Computed values

- VMo (Pm3̄m): DFT (PBEsol) theoretical energy band gap 0.0 eV
- Y2Zr11C12 (P-3): r2SCAN meta-GGA volumetric mass density 6.26 g/cm^3, energy above the convex hull of competing phases 51 meV per atom, atomization energy per atom 7.37 eV per atom, DOS at the Fermi level 0.15 per eV per atom
- CaCu2ZrO4 (P2/c): r2SCAN meta-GGA volume 14 Å³/atom
- Ba2AlNbO6 (P63mc): r2SCAN meta-GGA volume 13 Å³/atom